* ordered Ba$_{0.5}$Sr$_{0.5}$Hf$_{0.5}$Ti$_{0.5}$O$_{3}$ (F$\bar{4}$3m, No. 216): HSEsol calculated electronic band gap 4.08 eV